{"formula": "ordered In0.6Ga0.4P0.6Sb0.3As0.1", "sg": "No. 6", "xc": "DFT (PBE)", "formation energy [eV atom⁻¹]": -0.18}
{"formula": "TiScN2", "sg": "No. 59", "xc": "MACE-MPA-0 (machine-learned potential)", "formation energy [eV atom⁻¹]": -1.88}